As incorporated on the P sublattice (AsP) in Al<sub>3</sub>InN<sub>3</sub>P (P3m1, #156) (substituted fraction x = 1/4) was studied in mBEEF, where its electronic DOS in a window of about ±0.4 eV centered on the Fermi energy equals 0.067 states/eV per atom.

Au<sub>3</sub>Ga<sub>6</sub>Sr<sub>2</sub> (P31m, #157) was studied in GGA-PBEsol, where its electronic DOS in a window of about ±0.4 eV centered on the Fermi energy equals 0.410 states/eV per atom.

Within optPBE-vdW, Mo incorporated on the Mn sublattice (MoMn) (14-fold site) in Mn<sub>12</sub>Th (I4/mmm, #139) (substituted fraction x = 1/24) (remark: doubtful) is found to have an electronic DOS in a window of about ±0.4 eV centered on the Fermi energy of 1.429 states/eV per atom, a near-E<sub>F</sub> spin polarization of -3.68 %, a net magnetic moment of the simulation cell (spin only) of 4.436 Bohr magnetons and a largest atomic spin magnetic moment of 1.191 Bohr magnetons.

As<sub>2</sub>Ni<sub>4</sub>Yb (P4<sub>2</sub>/mnm, #136) was studied in r2SCAN+rVV10, where its electronic DOS in a window of about ±0.4 eV centered on the Fermi energy equals 1.925 states/eV per atom.

Al incorporated on the Mg sublattice (AlMg) in MgYZn (P31m, #157) (substituted fraction x = 1/9) was studied in HSE06, where its electronic DOS in a window of about ±0.4 eV centered on the Fermi energy equals 0.501 states/eV per atom.

SrAu2ZnSn (I-4m2) was studied in HSE06, where its electronic DOS in a window of about ±0.4 eV centered on the Fermi energy equals 0.376 states/eV per atom.

Bi incorporated on the Sn sublattice (BiSn) (site 1 of 3) in AgBa<sub>2</sub>Ir<sub>3</sub>Sn<sub>4</sub> (C222, #21) (substituted fraction x = 1/12) was studied in r2SCAN+SOC, where its electronic DOS in a window of about ±0.4 eV centered on the Fermi energy equals 0.641 states/eV per atom.

A neutral Zn vacancy in Sc3Cu2Zn (P-3m1) (36-atom cell) was studied in vdW-DF2, where its electronic DOS in a window of about ±0.4 eV centered on the Fermi energy equals 0.980 states/eV per atom.

Within HSE06, LaNi<sub>10</sub>Sc (Pmmm, #47) (remark: doubtful: the cells may be in different spin or electronic states, so their differences needn't come from the stated change) is found to have an electronic DOS in a window of about ±0.4 eV centered on the Fermi energy of 0.312 states/eV per atom, a near-E<sub>F</sub> spin polarization of -17.23 % and a largest atomic spin magnetic moment of 0.882 Bohr magnetons.

Ag substituting for Pt in ThPt4Ge12 (Im-3) (1 in 8) was studied in optB88-vdW, where its electronic DOS in a window of about ±0.4 eV centered on the Fermi energy equals 0.418 states/eV per atom.

Fe<sub>8</sub>MnPt<sub>3</sub> (P2/m, #10) was studied in vdW-DF-cx (remark: not the ground state), where its electronic DOS in a window of about ±0.4 eV centered on the Fermi energy equals 1.277 states/eV per atom, its near-E<sub>F</sub> spin polarization equals -20.46 % and its largest atomic spin magnetic moment equals 3.041 Bohr magnetons.

CuSbF6 (Fm-3m) was studied in r²SCAN, where its electronic DOS in a window of about ±0.4 eV centered on the Fermi energy equals 0.338 states/eV per atom, its near-E<sub>F</sub> spin polarization equals -29.44 % and its largest atomic spin magnetic moment equals 0.091 Bohr magnetons.

Vanadium incorporated on the Ti sublattice in Ag<sub>2</sub>CuS<sub>4</sub>Ti (I-42m, #121) (substituted fraction x = 1/4) was studied in SG4, where its electronic DOS in a window of about ±0.4 eV centered on the Fermi energy equals 0.489 states/eV per atom.

CuLi4 (I4/m) was studied in HSEsol+SOC, where its electronic DOS in a window of about ±0.4 eV centered on the Fermi energy equals 0.335 states/eV per atom.

Within r2SCAN+rVV10, a neutral missing Fe atom (VFe) in Ba<sub>3</sub>Fe<sub>2</sub>O<sub>9</sub>Ru (P-3m1, #164) (30-atom host supercell) is found to have an electronic DOS in a window of about ±0.4 eV centered on the Fermi energy of 0.279 states/eV per atom, a near-E<sub>F</sub> spin polarization of 80.85 %, a net magnetic moment of the simulation cell (spin only) of 16 Bohr magnetons and a largest atomic spin magnetic moment of 3.721 Bohr magnetons.

Mo<sub>4</sub>Si<sub>10</sub>V (I4/mmm, #139) was studied in LDA, where its electronic DOS in a window of about ±0.4 eV centered on the Fermi energy equals 0.218 states/eV per atom.

In3Se4 (R-3m) was studied in PBEsol+D3(BJ), where its electronic DOS in a window of about ±0.4 eV centered on the Fermi energy equals 0.205 states/eV per atom.

Within HSE06, CuSn<sub>8</sub>Y<sub>4</sub> (Pmm2, #25) (remark: doubtful) is found to have an electronic DOS in a window of about ±0.4 eV centered on the Fermi energy of 0.297 states/eV per atom.

Sc substituting for Ta (site 1 of 2) in TiTa2NbC4 (P4mm) (1 in 8) was studied in GGA-PBEsol, where its electronic DOS in a window of about ±0.4 eV centered on the Fermi energy equals 0.294 states/eV per atom.

Within HSE06, neutral interstitial B (B<sub>i</sub>) in Mo<sub>3</sub>Ta<sub>3</sub>W<sub>2</sub> (R-3m, #166) (32-atom host supercell) is found to have an electronic DOS in a window of about ±0.4 eV centered on the Fermi energy of 0.442 states/eV per atom.

Pt incorporated on the Au sublattice (PtAu) in AuCa<sub>2</sub>Cu<sub>3</sub>Ge<sub>4</sub> (P-4m2, #115) (substituted fraction x = 1/4) was studied in r2SCAN+SOC, where its electronic DOS in a window of about ±0.4 eV centered on the Fermi energy equals 0.359 states/eV per atom.

A neutral In-on-Ru antisite (InRu) in In<sub>3</sub>RuY<sub>2</sub> (P6<sub>3</sub>/mmc, #194) (36-atom host supercell) was studied in HSE06, where its electronic DOS in a window of about ±0.4 eV centered on the Fermi energy equals 0.379 states/eV per atom.

Within r²SCAN, Au incorporated on the Pt sublattice (AuPt) in AgMo<sub>6</sub>Pt (Pm-3, #200) (substituted fraction x = 1/4) is found to have an electronic DOS in a window of about ±0.4 eV centered on the Fermi energy of 0.858 states/eV per atom.

Zr substituting for Ta (15-fold site) in Ta7Ir6 (R-3m) (1 in 28) was studied in HSE06, where its electronic DOS in a window of about ±0.4 eV centered on the Fermi energy equals 0.651 states/eV per atom.

F substituting for C in rock-salt HfC (Fm-3m) (6.25% F) was studied in r²SCAN, where its electronic DOS in a window of about ±0.4 eV centered on the Fermi energy equals 0.180 states/eV per atom.

Sb incorporated on the Se sublattice (SbSe) (site 6 of 6) in HfSSe<sub>3</sub>Ti (P3m1, #156) (substituted fraction x = 1/18) was studied in r2SCAN+D3(BJ)+SOC, where its electronic DOS in a window of about ±0.4 eV centered on the Fermi energy equals 0.337 states/eV per atom.

Within r²SCAN, a neutral missing Mg atom (VMg) in GaMgPd (I4mm, #107) (27-atom host supercell) is found to have an electronic DOS in a window of about ±0.4 eV centered on the Fermi energy of 0.306 states/eV per atom.

O incorporated on the N sublattice (ON) in N<sub>6</sub>Sc<sub>8</sub>Zr (R-3, #148) (dopant: O, 16.7%) was studied in r²SCAN (remark: doubtful: the average over energy may be far from the value at the Fermi level itself, and can even change the other way), where its electronic DOS in a window of about ±0.4 eV centered on the Fermi energy equals 0.430 states/eV per atom.

Within HSE06, orthorhombic platinum monosilicide (Pnma, #62) is found to have an electronic DOS in a window of about ±0.4 eV centered on the Fermi energy of 0.200 states/eV per atom.

Hf<sub>2</sub>IrTa (P4/mmm, #123) was studied in HISS, where its electronic DOS in a window of about ±0.4 eV centered on the Fermi energy equals 0.549 states/eV per atom.

Ni substituting for Au (site 5 of 6) in LaAu10Ag2 (P-1) (1 in 20) was studied in vdW-DF2, where its electronic DOS in a window of about ±0.4 eV centered on the Fermi energy equals 0.363 states/eV per atom.

Bi incorporated on the W sublattice (BiW) (site 2 of 3) in Se<sub>6</sub>TaTe<sub>2</sub>W<sub>3</sub> (Pmm2, #25) (substituted fraction x = 1/6) was studied in LDA, where its electronic DOS in a window of about ±0.4 eV centered on the Fermi energy equals 0.441 states/eV per atom.